At the r²SCAN+rVV10 level, Mg-Si co-doped h-BN-like Al<sub>0.67</sub>Sc<sub>0.33</sub>N (8.33% Mg, 8.33% Si of cation sites), constrained to be planar (fully relaxed, single Al<sub>24</sub>Sc<sub>16</sub>Si<sub>4</sub>Mg<sub>4</sub>N<sub>48</sub> SQS) (remark: not checked against measurements) shows an a-axis lattice constant of 3.440 Å and a unit-cell edge c of 4.278 Å.